First-principles data

Mg4Sn3 (space group Immm, No. 71) was studied in optB88-vdW, where its average DOS within approximately ±0.2 eV of the Fermi level equals 0.407 states/eV per atom. Pb2ZnSnTe4 (space group R3m, No. 160) was studied in PET-OMAD-S (machine-learned potential), where its bulk modulus K equals 44 GPa. Y3SiN (space group Cmcm, No. 63) (ε_biax = -1% in the (001) plane) was studied in PET-OMat-S (machine-learned potential), where its energy relative to the unstrained structure equals 1.646 meV/atom and its average of the two in-plane principal stresses (tension taken as positive) equals -1.236 GPa. Within WC, Fe2Pd6CuAg (space group Cm, No. 8) is found to have an average DOS within approximately ±0.2 eV of the Fermi level of 0.696 states/eV per atom, a spin polarisation of the electronic states near the Fermi level of -44.86 % and a maximum site-projected spin moment of 2.999 Bohr magnetons. InSnCrCl6 (space group P3) was studied in rVV10, where its lowest Γ-point phonon frequency excluding acoustic modes (imaginary reported as negative) equals 29.00 cm-1. Within MACE-MPA-0 (machine-learned potential), Mn4FePtNi4 (space group P4mm) is found to have a Voigt–Reuss–Hill shear modulus of 41.42 GPa, a Hill Young's modulus EH of 113.0 GPa, an elastic constant C11 of 183.0 GPa, an elastic constant C12 of 100.3 GPa, an elastic constant C13 of 146.9 GPa and an elastic constant C33 of 154.6 GPa. ordered KAl0.5Ga0.5Se2 (space group C2, No. 5) (C2 ordered phase, 33% dissimilar pairs) was studied in HSE12s, where its calculated bandgap energy equals 3.62 eV. Ru4CoPtAl6 (space group P4/mmm, No. 123) (ε_biax = -1% in the (001) plane) was studied in PET-OMat-S (machine-learned potential), where its energy relative to the unstrained structure equals 2.562 meV/atom and its average of the two in-plane principal stresses (tension taken as positive) equals -3.063 GPa. Y2ZnPtO6 (space group C2/m, No. 12) was studied in TASK (remark: doubtful), where its effective mass of electrons equals 1.89 m_0. 2H-InAs (under +4.5% shear between [0001] and [1-100]) was studied in r2SCAN0, where its energy relative to the unstrained structure equals 4.921 meV/atom and its stress in shear equals 1.272 GPa. ZnIn2SnO6 (space group R3, No. 146) was studied in HSE06, where its threshold energy for strong absorption (10 per micrometer) equals 4.503 eV, its R(589 nm) equals 10.18 %, its index of refraction at 589 nm equals 1.937, its k (589 nm) equals 0.000, its index of refraction at 193 nm equals 2.129 and its k (193 nm) equals 0.364. BaAgPO4 (space group P-42c) was studied in r²SCAN, where its formation enthalpy equals -2.28 eV/atom. Within PBEsol, NaSbO2 (space group C2/c, No. 15) is found to have a shear sound speed (polycrystalline) of 2.190 km/s and a Debye temperature (elastic) of 293.2 K. Ba2CuO3 (space group Immm, No. 71) (ε_biax = +1.2% in the (001) plane) was studied in PBEsol+DMFT, where its largest persistent d-electron local moment in the paramagnet equals 0.045 Bohr magnetons, its largest unscreened (instantaneous) d-shell local moment equals 0.675 Bohr magnetons and its mass enhancement m*/m equals 1.166. Within r²SCAN, V6Ga2C (space group I4/mmm, No. 139) (ε_biax = +1.5% in the (100) plane) (remark: doubtful: the cells may differ in a second way, such as a distortion that only some of them made, so their differences needn't come from the stated change) is found to have an average DOS within approximately ±0.2 eV of the Fermi level of 0.628 states/eV per atom, an energy relative to the unstrained structure of -1.957 meV/atom and an average of the two in-plane principal stresses (tension taken as positive) of 0.860 GPa. Mo3Pt5 (space group Pmm2) was studied in HSE06, where its average DOS within approximately ±0.2 eV of the Fermi level equals 0.554 states/eV per atom.